Computed values

compound; case; theory; remark; N↑ − N↓ summed over all La atoms [electrons]; N↑ − N↓ summed over all O atoms [electrons]
A-La2O3; native O interstitial, charge state -1, total spin 1/2, point group close to C2h; r2SCAN on HSE06 geometries; this charge is never the stable one; -0.01; 1.01